DFT results

| crystal | space group | system | measured | method | remark | result |
|---|---|---|---|---|---|---|
| Fe2PtPd(100) | I4/mmm | 3.8 Å thick film | - | r2SCAN+rVV10 | doubtful: it includes the strain energy of another functional's geometry | surface energy 2.29 J/m² |
| SiC(10-10) | P63/mmc | 9.9 Å thick film | SiC (phase not stated): mean surface energy 2.8 J/m² (ceramic) | MACE-MPA-0 (machine-learned potential) | - | surface energy 1.65 J/m² |
| CsCl-type CoAl(110) | - | 6.0 Å thick film | - | revPBE | - | density of states within about 0.2 eV of the Fermi level 0.836 states/eV per atom |
| BiIn2SbTe6 | - | neutral In_Te center (next to 2 Bi and 1 In) in a sheet, calculated in a cell of 20 atoms | - | PBEsol+D3(BJ) | - | computed gap between filled and empty levels 0.000 eV |
| Fe | I4/mmm | neutral H_i center, calculated in a cell of 32 atoms | - | PBE | - | largest shift of a host atom 0.057 Å |
| NbMoS4 | Pmmn | - | - | PBE+D3(BJ) | doubtful | density of states within about 0.4 eV of the Fermi level 0.448 states/eV per atom |
| Rb2Sn2O3 | R-3m | - | - | PBE+D3(BJ) | - | formation energy -1.49 eV per atom |
| orthorhombic YTiO3 | - | - | - | PBEsol | - | density of states within about 0.4 eV of the Fermi level 0.519 states/eV per atom |
| RbAuC2N2 | R-3 | - | - | HSE06@PBE | - | computed band gap 4.25 eV |
| Au5Sb | R32 | Cd_Sb center, 1 out of 4 | - | PBEsol | - | substitution energy -0.82 eV |
| TiSn2S6 | C2/m | - | - | PET-MAD-S 1.6+D3(BJ) (machine-learned potential) | - | formation energy -0.90 eV per atom |
| GaAlAs2 | R3m | neutral Al vacancy (site 1 of 2), 32-atom cell, from the pure elements | - | vdW-DF-cx | doubtful: it includes the strain energy of another functional's geometry | formation energy 3.75 eV |
| Al4In2Te3Se3 | - | free-standing 2D crystal | - | PBE | doubtful | electron affinity 3.74 eV |
| δ-WN | P-6m2 | Nb_W center, 1 out of 18 | - | PBEsol | - | lattice constant a 2.853 Å; lattice constant c 2.874 Å; mean distance from the doped site to its 6 nearest neighbours 2.199 Å; change in volume per atom 0.242 % |
| HfZrSiGeO8 | I-4 | - | - | SCAN | - | computed band gap 4.61 eV |
| MnP-type WP | Pnma | (001) surface, 12.5 Å film | - | PET-OMat-S (machine-learned potential) | - | surface energy 2.00 J/m² |
| rutile-type IrO2(100) | - | 4.5 Å thick film | - | r2SCAN+D3(BJ) | - | work function 6.03 eV |
| ScMg2 | I41/amd | In_Mg center (next to 7 Mg and 7 Sc), 6.25% In substitution | - | PBE | - | lattice constant a 4.822 Å; lattice constant c 23.64 Å; mean distance from the doped site to its 14 nearest neighbours 3.326 Å; change in volume per atom -0.407 % |
| WMoSeTe3 | P3m1 | - | - | rev-vdW-DF2 | - | lattice constant a 3.474 Å; lattice constant c 13.86 Å |
| PtAu | P-6m2 | - | - | PBEsol | - | density of states within about 0.2 eV of the Fermi level 0.518 states/eV per atom; mean Fermi velocity 7.126 10⁵ m/s |
| B2 RbBr(110) | - | 11.5 Å thick film | - | PBEsol | doubtful | mean distance to the nearest neighbour 3.537 Å; distance between the film's outermost nuclei 8.782 Å; shortest distance between two atoms 3.535 Å |
| MoReSe4 | Cm | - | - | PBE | doubtful: it includes the strain energy of another functional's geometry | formation energy -0.37 eV per atom |
| MoSi2C3 | Imm2 | - | - | PET-OMat-S (machine-learned potential) | - | volume 11.3 Å³ per atom |
| CuAl7 | R-3m | (11-20) surface, 7.1 Å film | - | PBE | - | density of states within about 0.2 eV of the Fermi level 0.406 states/eV per atom |